alpha-PbO₂ [Pbcn], (010)-oriented surface, top layer 2 O, then Pb by r2SCAN meta-GGA => surface relaxation Δz of the outer O atoms (relative to the slab center, outward positive) 0.03 Å
HfNb₅C₄ [C2/m], (001)-oriented surface, top layer a half-occupied layer of Nb, then Nb and C by r2SCAN meta-GGA => surface relaxation Δz of the outer Nb atoms (relative to the slab center, outward positive) -0.20 Å
LaPS₄ [I4₁/acd], calcium incorporated on the lanthanum sublattice, 8a (0, 0.25, 0.38) by r²SCAN+rVV10 with HSE06 band edges => PL FWHM (300 K, electron capture, initial charge 0) 0.50 eV
monoclinic HfO₂, indium incorporated on the hafnium sublattice next to lanthanum incorporated on the hafnium sublattice by HSE06 hybrid DFT (remark: the host may rearrange around In_Hf–La_Hf(0)) => pair binding energy ((In_Hf–La_Hf)⁰ from In_Hf⁰ + La_Hf⁰, positive means attraction) 1.23 eV
B1 BaSe, selenium interstitial by r²SCAN+rVV10 with HSE06 band edges => unpaired electron number in the q = +2 state 0.00, unpaired electron number in the q = +1 state 1, unpaired electron number in the q = 0 state 0.00, unpaired electron number in the q = -2 state 0.00
K₂SrNb₆Cl₁₈ [R3̄], (101̄1)-oriented surface, top layer Cl, then 2 Cl, from the bulk band edges by r2SCAN meta-GGA => IP 5.19 eV
beta-Ga₂O₃ [C2/m], beryllium incorporated on the gallium sublattice next to titanium incorporated on the gallium sublattice by PBE0 => pair binding energy ((Be_Ga–Ti_Ga)⁺ from Be_Ga⁰ + Ti_Ga⁺, positive means attraction) 0.09 eV, pair binding energy ((Be_Ga–Ti_Ga)⁰ from Be_Ga⁻ + Ti_Ga⁺, positive means attraction) 0.62 eV, pair binding energy ((Be_Ga–Ti_Ga)⁻ from Be_Ga⁻ + Ti_Ga⁰, positive means attraction) 0.08 eV
ordered Mg₀.₅Cd₀.₅Te [P4̄m2], (100)-oriented surface, top layer a half-occupied layer of CdTe, then MgTe, from the bulk band edges by HSE06 hybrid DFT => IP 6.16 eV
PtP2O6F2 [P-3] by HSE06 hybrid DFT => theoretical bandgap in the monolayer limit 4.48 eV
HfS₂ [R3̄m], niobium incorporated on the hafnium sublattice by HSE06 hybrid DFT => (+/0) thermodynamic transition level above the valence band edge 0.90 eV, (+/0) thermodynamic transition level below the conduction band edge 0.91 eV, (0/-) thermodynamic transition level above the valence band edge 1.61 eV, (0/-) thermodynamic transition level below the conduction band edge 0.21 eV
Ta₂.₂₅Zr₀.₇₅AlC₂ [P6₃/mmc], random substitutional alloy by r2SCAN meta-GGA => mixing energy 5.0 meV atom⁻¹, mixing enthalpy interaction parameter 0.053 eV per shared site, ρ_calc 10.57 g/cm³, excess volume over the linear Vegard interpolation between end members -0.6 %
HfTe₅ [Cmcm], dilute Al impurity by r²SCAN+rVV10 (remark: it replaces Hf) => enthalpy of solution at saturation 1.47 eV, solute-induced volume change 2.1 Å³ per solute atom